Simulation summary

r²SCAN predicts that BaPdPtGa2 (P4/nmm) has a formation energy of -0.81 eV per atom.

r²SCAN predicts that N2OSc3 (Immm) has an interband ε2 (3 eV) of 0.27 and an interband ε2 (5 eV) of 3.5.

r2SCAN+rVV10 predicts that C5H16Cl2O9P2Zn (P-1) has an elastic constant (C45) of 0.1 GPa, an elastic constant (C46) of 0.8 GPa and an elastic constant (C56) of -0.5 GPa.

r²SCAN gives In3Sc2 (P4/m) a resistivity times mean free path along worst axis of 22.4 ×10⁻¹⁶ Ω m² and a spin polarisation of current of -17 %.